Computed values

tetragonal Ti<sub>2</sub>CN in I4<sub>1</sub>/amd, boron trapped by the carbon vacancy, nearest neighbors of B: 6 Ti; RPBE on rescaled r²SCAN geometries (remark: not checked against measurements; the lone vacancy reconstructs, with one N atom moved from its own site to a site of C); E<sub>b</sub> of interstitial B to the vacancy (no ZPE, E<sub>b</sub> > 0 for attraction): 3.17 eV; trapping energy of interstitial boron at the vacancy (positive if trapping is favourable, including r2SCAN zero-point energy): 3.20 eV
the gas-phase ligand exchange HfH2(CH3O)2 + AlH3 → HfH3(CH3O) + AlH2(CH3O); ωB97M-V//ωB97X-D3(BJ) (remark: not checked against measurements; the saddle lies below the separated products); enthalpy of activation at 298 K (singlet pathway, from separated reactants): -59.2 kJ/mol
bixbyite In<sub>2</sub>O<sub>3</sub> in Ia-3, substitutional Al impurity at the In site next to a substitutional N impurity at the O site (Al<sub>In</sub>–N<sub>O</sub>), charge 0, spin 1/2, on the In site with 6 O at a mean 2.18 Å, about C1 symmetry, nucleus: Al with 5 O at 1.96 to 2.02 Å and 1 N at 2.01 Å, part of the defect, 2.01 Å from the atom with the most spin; r²SCAN on HSE06 geometries (remark: the isotropic part lacks core polarization); ²⁷Al isotropic hyperfine coupling constant: -26.9 MHz; ²⁷Al dipolar hyperfine coupling b (A<sub>∥</sub> = a<sub>iso</sub> + 2b): 0.48 MHz
amorphous 1:3:6 indium-gallium-zinc oxide, O atom (bonded to 1 In, 1 Ga and 2 Zn; to 1 In, 1 Ga and 1 Zn without the defect; 3.22 Å from the defect) at an O vacancy holding one H (charge -1; as H on metal; the missing O was bonded to 1 In, 1 Ga and 2 Zn; nearest metals Zn at 1.5 Å, Ga at 1.7 Å, Zn at 2.0 Å, In at 2.6 Å and Ga at 3.5 Å); r2SCAN (remark: such values missed their lab check; a learned potential made the glass; metals trap two of the electrons, and in HSE06 such forms are almost never as stable as charge +1); oxygen-17 quadrupolar coupling C_Q: 3.31 MHz; EFG asymmetry parameter η: 0.25
the transition state in the aqueous cleavage of the Zn-Te bond of Zn(OH)(H2O)2-TeH (a cluster model of ZnTe) by water, 3 further explicit waters, in pure water, hydrolysis; at this point: Zn-Te breaks; B3LYP-D4/C-PCM (remark: the vibrations don't confirm a saddle); length of the Zn–Te bond to the leaving group: 3.599 Å; magnitude of the imaginary vibrational frequency: 28 cm^-1
wurtzite ZnO with germanium substituted on 2.08% of cation sites and a compensating cation-vacancy concentration of 2.08% of cation sites, stress-free, one Zn<sub>46</sub>GeO<sub>48</sub> SQS, homogeneous ferroelectric reversal along the path through the layered-hexagonal nonpolar reference; r²SCAN+rVV10; volume per cation site (TS): 22.38 Å³; (c/a)_TS: 1.301; calculated energy gap (at the transition state): 1.12 eV
Si3Ge (P-4m2) with Bi on 0.521% of the Si sites (1.9×10²⁰ cm⁻³), ordered alloy, periodic array of neutral dopants, site beside 2 Si and 2 Ge, at the undoped r2SCAN lattice, site symmetry mm2; r2SCAN (remark: not checked against measurements; another form is close in energy, and other methods may prefer it); change in Fermi level penetration into the conduction band caused by the spin–orbit interaction (undoped host, rigid-band model, matched electron concentration): 0.000 eV
wurtzite ZnO with Se on 4.17% of the anion sites, stress-free, Zn48O46Se2 cell, lowest unconstrained path found for polarization reversal in 48 formula units; r²SCAN+rVV10; volume per cation site (TS): 24.66 Å³; (c/a)_TS: 1.626; calculated energy gap (at the transition state): 1.12 eV
baddeleyite (ZrO<sub>2</sub>), substitutional Ni impurity at the Zr site (Ni<sub>Zr</sub>), M<sub>tot</sub> = 1 μ_B at q = +1, M<sub>tot</sub> = 2 μ_B at q = 0; HSE06 (remark: the same atoms are lower as another defect; such values missed their lab check); full width at half maximum of the emission band at 0 K for electron capture at charge +1: 0.62 eV
4H-SiC in P6<sub>3</sub>mc, substitutional F impurity at the C site next to a substitutional Ti impurity at the Si site (F<sub>C</sub>–Ti<sub>Si</sub>), 4H polytype, charge +3, on the C site with 4 Si at 1.88 to 1.90 Å and the Si site with 4 C at 1.88 to 1.89 Å, atom: F with 3 Si at 1.92 to 2.36 Å and 1 Ti at 2.02 Å, part of the defect; PBEsol ΔSCF on r²SCAN geometries (remark: such values missed their lab check, which had only other elements); F 1s core-level binding energy shift relative to substitutional F on the C site in charge state +1: 1.29 eV
zincblende SiGe in F-43m, substitutional Ni impurity at the Si site (Ni<sub>Si</sub>), an ordered alloy, charge +1, spin 1/2, about C3v symmetry, nucleus: Ge with 1 Ni at 2.34 Å and 3 Si at 2.39 to 2.43 Å, 2.34 Å from the atom with the most spin, mean of 3 alike; HSE06 (remark: sensitive to the k-mesh; rough, as it's sensitive to the k-mesh; the isotropic part lacks core polarization); ⁷³Ge hyperfine principal value A<sub>1</sub> (ordered by increasing magnitude): -12.7 MHz; ⁷³Ge hyperfine principal value A<sub>2</sub> (ordered by magnitude): -13.9 MHz; largest-magnitude principal value of the ⁷³Ge hyperfine tensor: -16.6 MHz
hydroxylated (-111) surface of monoclinic HfO<sub>2</sub> with 2.3 terminal and 2.3 bridging OH groups per nm², Co atom (bonded to 5 C and Co; one of 2 alike) of intact adsorbed dicobalt hexacarbonyl tert-butylacetylene, at a coverage of 0.76/nm²; r²SCAN ΔSCF on r²SCAN+rVV10 geometries (remark: not checked against measurements; less sure, as electrons probably drifted into a level that the hole pulls down; less sure for a transition metal in a compound); core-level Co 2p3/2 binding-energy shift (relative to Co bonded to 5 C and Co in gaseous CCTBA): -0.27 eV; final-state (screening) part of the Co 2p3/2 shift (relative to Co bonded to 5 C and Co in gaseous CCTBA): -0.97 eV
HCl on the Al-terminated (110) surface of D0₂₃ ZrAl<sub>3</sub>; detailed balance with unit sticking on rev-vdW-DF2 (remark: this method missed its lab check on binding energies); log10 of the rate constant for desorption in s⁻¹ at 200 °C: 11.2; log10 of the rate constant for desorption in s⁻¹ at 300 °C: 11.6; log10 of the rate constant for desorption in s⁻¹ at 400 °C: 11.8
pristine RuAl(110), ordered monolayer of the alcohol C8H18O (R-OH → RO* + ½ H2, R = octyl), 1-molecule cell, 3.99 molecules/nm²; r²SCAN+rVV10 on rev-vdW-DF2 geometries (remark: this kind of calculation missed its lab check; r2SCAN+rVV10's magnetism here may be an artefact; such changes were mostly too negative); coating-induced work function change: -2.00 eV
a shorted capacitor of wurtzite Al0.75Y0.25N (0001) between Ta-ended TaC(111) electrodes, 8 cation planes thick, ordered alloy with zigzag chains of the rarer cation, rock-salt TaC strained to fit the film, abrupt single-domain model, planes counted from the interface that the polarization points away from; r²SCAN+rVV10 (remark: not checked against measurements; the electrode is strained by up to 6.2%); polar cation–anion offset (out of plane, cation plane no. 7): 0.59 Å; polar cation–anion offset (out of plane, cation plane no. 8): 0.58 Å
gas-phase dissociation VCl3(NEt2) → VCl3 + NEt2; r²SCAN-D4//ωB97X-D3(BJ) (remark: not checked against measurements); bond dissociation energy at 0 K: 2.93 eV
Al monomer at an A step (square microfacet) on Pd(111); transition-state theory on r²SCAN+rVV10 with PBEsol's prefactor (remark: this method missed its lab check on barriers; the adatom is metastable, as it's lower once it enters or rearranges the surface; the slab's magnetism may be an artefact); single-path rate of adatom descent at the step via the hopping mechanism at 25 °C: 260 s⁻¹; single-path rate of adatom descent at the step via the hopping mechanism at 100 °C: 30000 s⁻¹; single-path rate of adatom descent at the step via the hopping mechanism at 250 °C: 6.8e+06 s⁻¹; single-path rate of adatom descent at the step via the hopping mechanism at 400 °C: 1.4e+08 s⁻¹
hydroxylated MgO(111), with 13.1 bridging OH per nm², C atom (in C5H7O2, which has no bond to the surface; bonded to 3 H and C; one of 2 alike) of reacted acetylacetone (enol) (split into C5H7O2 (with no bond to the surface) and H (on O)), coverage 1.09 per nm²; r²SCAN on r²SCAN+rVV10 geometries (remark: other products may be lower); net Bader charge of the carbon atom in the ground state: 0.04 e; final-state partial charge on C from Bader analysis, including the charge of the core hole: -1.09 e; increase in the adsorbate's Bader electron population with the core hole (an overestimate of the charge transfer): 0.07
the reaction CF3CHO* → CF3CO* + H* on Rh(100); rev-vdW-DF2 (remark: this method missed its lab check); forward activation barrier from the adsorbed reactant: 0.10 eV; energy of the activated complex relative to the reactant in the gas phase: -1.42 eV
BH<sub>2</sub>N(C(CH<sub>3</sub>)(NCH<sub>3</sub>))(CH<sub>3</sub>)* → Me-amd* + BH<sub>2</sub>* on the Ni(111) surface, Me-amd: N,N'-dimethylacetamidinate; harmonic transition-state theory on optB88-vdW//rev-vdW-DF2 (remark: the same calculation in rev-vdW-DF2 missed its lab check on barriers; a lower, chelated state may have been missed); log10(k<sub>1</sub>/s⁻¹), forward step, T = 200 °C: 5.0; log10(k<sub>1</sub>/s⁻¹), forward step, T = 300 °C: 6.5; log10(k<sub>1</sub>/s⁻¹), forward step, T = 400 °C: 7.5
α-Al<sub>2</sub>O<sub>3</sub>, substitutional Ga impurity at the Al site next to a substitutional Mg impurity at the Al site (Ga<sub>Al</sub>–Mg<sub>Al</sub>), charge 0, spin 1/2, about C1 symmetry, nucleus: Mg with 6 O at 1.94 to 2.07 Å, part of the defect, 2.02 Å from the atom with the most spin; PBEsol on HSE06 geometries (remark: the isotropic part lacks core polarization); isotropic part of the ²⁵Mg hyperfine tensor: 1.73 MHz; ²⁵Mg axial hyperfine parameter b (A∥ = a + 2b): -0.20 MHz
quartz (SiO<sub>2</sub>) in P3<sub>2</sub>21, substitutional B impurity at the Si site next to the K interstitial (B<sub>Si</sub>–K<sub>i</sub>), charge +1, spin 1/2, about C1 symmetry, nucleus: B with 3 O at 1.35 to 1.38 Å, part of the defect, 2.79 Å from the atom with the most spin; DD-PBE0 on HSE06 geometries; ¹¹B Fermi contact term A<sub>iso</sub>: -0.27 MHz; A<sub>dip</sub>(¹¹B) (A∥ = A<sub>iso</sub> + 2A_dip): 1.04 MHz; e²qQ/h for ¹¹B: 3.44 MHz; net unpaired spin inside the atomic Voronoi polyhedron: -0.001 electrons
surface reaction WCl<sub>6</sub>* → WCl<sub>5</sub>* + Cl* on silicon-terminated tetragonal WSi<sub>2</sub>(112) precovered with 3.2 N(CH<sub>3</sub>)<sub>2</sub>/nm², lateral cell area: 1.24 nm²; harmonic transition-state theory on optB88-vdW//rev-vdW-DF2 (remark: the same calculation in rev-vdW-DF2 missed its lab check on clean surfaces' barriers; it may split as it lands; may be too fast, as any rise to the separated fragments isn't counted); log10(k<sub>1</sub>/s⁻¹), forward step, T = 200 °C: 11.9; log10(k<sub>1</sub>/s⁻¹), forward step, T = 300 °C: 12.0; log10(k<sub>1</sub>/s⁻¹), forward step, T = 400 °C: 12.1
anatase TiO<sub>2</sub> in I4<sub>1</sub>/amd, substitutional N impurity at the O site (N<sub>O</sub>), M<sub>tot</sub> = 1 μ_B at q = 0, M<sub>tot</sub> = 0 μ_B at q = -1; r2SCAN (remark: one charge is never the lowest (negative U); such energies were too low in their lab check); vertical emission energy for radiative electron capture at charge state 0: 0.50 eV; vertical optical ionization energy, electron to the conduction band, initial charge state -1: 2.46 eV